DFT results

Calculations on a F(i)⁰ center in trigonal Ga3Al3N5As (P3m1) (48-atom cell, from the pure elements) with DFT-HSE06 (remark: doubtful: it includes the strain energy of another functional's geometry) yield a formation enthalpy of -3.7 eV. Calculations on Sb substituting for S (site 7 of 8) in TiSn3S8 (P3m1) (1 in 24) with r2SCAN+D3(BJ) (remark: doubtful: the moment doesn't fit the electron count, so bands are partly filled on this k-mesh) yield a net μ_spin per cell of 0.750 μ_B and a highest spin moment of any atom of 0.213 μ_B. With DFT-r2SCAN, we obtain for Cd4SSe3 (Amm2) a lattice constant a of 4.292 Å, a b-axis lattice constant of 8.587 Å and a lattice parameter c of 12.13 Å. Calculations on monoclinic ordered SbSe1.5S0.5 (Cm) with HSE06+D3 yield an enthalpy of mixing ΔH_mix from the C2/m end members SbSe2 and SbS2 of -0.189 meV per atom. With DFT-r2SCAN, we obtain for an Au(Cd) center in tetragonal KNaCdSnS4 (I-4) (1 in 4) a lattice constant a of 7.011 Å, a lattice parameter c of 8.555 Å, a doped-site bond distance d_avg, averaged over the 4 nearest neighbours of 2.466 Å and a change in average atomic volume of -1.833 %. Calculations on monoclinic Be2Ge2P3Sb (C2) with r2SCAN+rVV10 yield a V/N of 19 Å³/atom. With DFT-PBEsol, we obtain for monoclinic Ta3TiP4 (C2) a N(E) within ~0.4 eV of EF of 0.499 states/eV per atom and an enthalpy of mixing ΔH_mix from the I41md end members TiP and TaP of 1.178 meV per atom. Calculations on monoclinic Nb2Co7 (C2/m) with PET-OMat-S (machine-learned potential) (remark: doubtful; without LO-TO splitting) yield a highest-frequency Γ mode without LO–TO splitting of 381 1/cm. With DFT (LDA), we obtain for CaZrMn4Si4 (P4/mmm) a N(E) within ~0.4 eV of EF of 0.562 states/eV per atom and a highest spin moment of any atom of 2.120 μ_B. With r2SCAN+rVV10, we obtain for the (001) face of tetragonal Hf2CrN3 (I4/mmm) (6.6 Å film) a theoretical band gap of 0.0 eV. With r2SCAN+SOC, we obtain for an I(Se) center in rock salt scandium monoselenide (Fm-3m) (1 in 16) a N(E) within ~0.4 eV of EF of 0.632 states/eV per atom. With DFT-HSE06, we obtain for a Vac(Te)⁰ center (site 2 of 10) in monoclinic Ta4WTe10 (Cm) (45-atom cell, from the pure elements) (remark: doubtful: it includes the strain energy of another functional's geometry) a formation enthalpy of 1.3 eV. Calculations on a sheet of GeGaSbSe (P3m1) (1 layer) with optB86b-vdW yield a directional harmonic mean hole mass ⟨1/mh*⟩⁻¹ of 0.122 mₑ. With DFT-r2SCAN, we obtain for monoclinic ordered GaAs0.5Sb0.5 (C2/m) a lattice parameter c of 7.017 Å, a mass density of 6.570 g/cm³, an average nearest-neighbor distance ⟨dNN⟩ of 2.710 Å and an As–neighbour distance averaged over the 6 closest atoms of 2.652 Å. Calculations on the (110) face of tetragonal RhCo2Ni2Al5 (P4/mmm) (4.0 Å film) with MACE-MPA-0 (machine-learned potential) yield a surface energy per unit area of 1.9 J m⁻². Calculations on Ti12CO3N2 (Cmm2) with DFT-PBEsol yield a formation enthalpy of -1.6 eV/atom. Calculations on a Ti(Mn)⁰ center in trigonal TiMn2S6 (P-3m1) (36-atom cell) with DFT-HSE06 yield a theoretical energy separation between the highest filled and lowest empty states of 0.193 eV, a net μ_spin per cell of 21 μ_B and a highest spin moment of any atom of 3.292 μ_B. Calculations on the (110) face of monoclinic PdAu2Sn4 (C2/m) (11.7 Å film) with r2SCAN+D3(BJ)-ATM (remark: doubtful: it includes the strain energy of another functional's geometry) yield a surface energy per unit area of 1.0 J m⁻². With rVV10, we obtain for monoclinic In2HfSe3 (P21/m) a min. optical phonon freq. at Γ (imag. as negative) of 34.90 1/cm. With DFT-HSE06, we obtain for a Vac(Ni)⁰ center in monoclinic SrMg11Ni (C2/m) (52-atom cell, from the pure elements) (remark: doubtful: it includes the strain energy of another functional's geometry) a formation enthalpy of 0.9 eV. Calculations on an Ag(Cu) center in tetragonal SrCu2B2O6 (I4/mcm) (1 in 8) with DFT-HSE06 (remark: not the ground state; doubtful) yield a theoretical widest band gap in the vicinity of the Fermi level of 2.364 eV. Calculations on tetragonal ordered Ta0.75Nb0.25W (I4mm) with DFT-PBEsol yield a N(E) within ~0.4 eV of EF of 0.674 states/eV per atom and an enthalpy of mixing ΔH_mix from the P4/nmm end members NbW and TaW of -0.331 meV per atom. Calculations on BaPd2Ag4 (I4/mmm) with TM yield a N(E) within ~0.4 eV of EF of 0.353 states/eV per atom. Calculations on a Zn(Tl)⁰ center in monoclinic LiTlZnSe2 (C2/m) (30-atom cell) with DFT-r2SCAN yield an average outward breathing displacement of the defect's nearest neighbours of -0.006 Å and a maximum change in position of a host atom of 0.449 Å. Calculations on rhombohedral CaLa2CrO6 (R-3) with rMS-RPBEl yield an electron spin polarization in an energy window around EF of 100 % and a highest spin moment of any atom of 1.985 μ_B. Calculations on a (100)-oriented film of ordered In0.5Ga0.5N (about 8 Å thick ({11-20} on the underlying hexagonal axes), with Al for the outermost In) with DFT-HSE06 yield a theoretical band gap of 2.2 eV. Calculations on the (110) face of cubic MnAu2Zn (Fm-3m) (6.6 Å film) with WC yield a net magnetization of 1.1 μ_B/atom. With DFT-HSE06, we obtain for a (10-11)-oriented film of AlP3 (about 10 Å thick, with In for the outermost Al) (remark: doubtful: this k-mesh is coarse for a metal) an E_vac − E_CBM of 3.6 eV. With MACE-MPA-0 (machine-learned potential), we obtain for orthorhombic BaLaVO4 (Cmcm) a highest Γ-point phonon frequency of the simulation cell of 545.2 1/cm. With rev-vdW-DF2, we obtain for P4SeS5 (P1) (remark: doubtful: it relaxed to a cell whose proportions differ from the given one's by over 8%) a directional harmonic mean hole mass ⟨1/mh*⟩⁻¹ of 1.235 mₑ and an enthalpy of mixing ΔH_mix from the P21/c end members P2S3 and P2Se3 of 2.102 meV per atom. Calculations on the (010) face of orthorhombic Pt3Cu2In (Cmmm) (12.1 Å film) with r2SCAN+SOC yield a workfunction of 4.8 eV. Calculations on LaIrNi2 (R3m) with PET-OMat-S (machine-learned potential) yield a formation enthalpy of -0.4 eV/atom.